compound	symmetry	case	theory	energy of substitution [eV]
CaRhAl5	P4/mmm	Cd_Al center (12-fold site), sublattice concentration 1/20	DFT-PBEsol	0.22